First-principles data

compound  symmetry  functional  result
ZnNi4  #87  r²SCAN  mean Ni Bader volume 11.0 Å3; mean Zn Bader volume 10.5 Å3
Ga2Rh4Y3  #12  r²SCAN  elastic stiffness constant C11 139 GPa; elastic stiffness constant C12 94.3 GPa; elastic stiffness constant C13 87.6 GPa; elastic stiffness constant C22 190 GPa; elastic stiffness constant C23 100 GPa; elastic stiffness constant C33 157 GPa
Mo2Ca2SrBa3O12  #115  r²SCAN  theoretical density 5.49 g/cm3
BiSnPd5  #123  r²SCAN  shortest Pd–Sn bond length 2.65 angstrom; shortest Pd–Bi bond length 2.90 angstrom
CsV2Br6  C2/m  r²SCAN+U+rVV10  current spin polarisation P 100 %
C9H21AuBr5P  #9  r²SCAN+rVV10  VB1–VB2 splitting 0.00 eV
GaMg4  #74  r²SCAN  EFG Vzz (Ga) 2.01 ×10²¹ V/m²; ηQ(Ga) 0.23; magnitude of CQ(Ga) 8.29 MHz; highest NQR transition frequency for Ga 4.18 MHz
Al3Y10Sb3  #189  r²SCAN  shortest Y–Al bond length 3.05 angstrom; shortest Y–Sb bond length 3.06 angstrom